[TASK on r²SCAN+rVV10 geometries] polar Pca2_1 Hf0.5Zr0.5O2(001) slab between two TiN(110) electrodes held at the same potential, 8 cation planes thick, ordered alloy, rock-salt TiN strained to fit the film, abrupt single-domain model, polarization counted from cubic fluorite (remark: not checked against measurements): E⊥ in the film (normal to the film plane, negative if opposing P) = -6.7 MV/cm
[r²SCAN+rVV10] a shorted capacitor of tetragonal (P4mm) PbTiO3 (001) between Ir-ended IrAl(001) electrodes, 16 cation planes thick, ending in TiO2 below and PbO above, CsCl-type IrAl strained to fit the film, abrupt single-domain model, polarized away from the top interface (remark: not checked against measurements; the electrode is strained by up to 8.3%; carriers spilled into the film in r2SCAN+rVV10, so barriers and fields reflect a pinned band edge, not the interface): E⊥ in the film (normal to the film plane, negative if opposing P) = -2.9 MV/cm
[r²SCAN+rVV10] a shorted capacitor of tetragonal (P4mm) BaTiO3 (001) between Pt(001) electrodes, 13 cation planes thick, ending in TiO2, fcc Pt strained to fit the film, abrupt single-domain model (remark: not checked against measurements; carriers spilled into the film in r2SCAN+rVV10, so barriers and fields reflect a pinned band edge, not the interface): E⊥ in the film (normal to the film plane, negative if opposing P) = -2.2 MV/cm
[RPBE on r²SCAN+rVV10 geometries] polar Pca2_1 HfO2(001) slab between two IrAl(110) electrodes held at the same potential, 8 cation planes thick, CsCl-type IrAl strained to fit the film, abrupt single-domain model, polarization counted from cubic fluorite (remark: not checked against measurements; sensitive to the k-mesh): E⊥ in the film (normal to the film plane, negative if opposing P) = 0.1 MV/cm